First-principles data

amorphous HfO2 with 6.7 F per nm², surface Hf atom (bonded to 3 O, 4 F and H; 2.7 Å below the adsorbate-free surface's top heavy atom) beside intact adsorbed Si2H6, coverage 0.84 per nm²
functional: r2SCAN ΔSCF on r2SCAN+rVV10 geometries
remark: its lab check passed, but had no case like this; one small patch, and a learned potential made the glass; the surface is metastable, as it has a lower form; less sure for a transition metal in a compound
core-level Hf 4f7/2 binding-energy shift (relative to the substrate's own line): 0.86 eV
initial-state part of the Hf 4f7/2 shift (relative to the substrate's own line): 0.71 eV
final-state (screening) part of the Hf 4f7/2 shift (relative to the substrate's own line): 0.15 eV